Simulation summary

According to r2SCAN with a full core hole, an O atom (neighbours Zn at 1.90 Å (which has 4 O), Zn at 1.93 Å (5 O), In at 2.05 Å (5 O)) in amorphous InGaZnO₄ (defect-free quenched configuration #3, spectral broadening 1 eV, measured ZnO peak used as the energy calibration standard) (remark: not checked against measurements; a learned potential made the glass) has a maximum cross-section σ_max of the 1st of 4 O K-edge absorption peaks of 0.88 Mb, an oxygen K-edge photoabsorption cross section at peak 2 of 4 of 0.81 Mb, an O K-edge XAS peak height (absolute cross section, 3rd of 4 peaks) of 0.49 Mb and a σ_peak (O K-edge, peak 4 of 4) of 0.48 Mb.